Computed values

We ran r²SCAN on the Σ11 (77-1)/(-5-57)[1-10] asymmetric tilt grain boundary in fcc Ag (remark: a lower structure may exist) and found that its shortest Ag-Ag distance is 2.68 Å.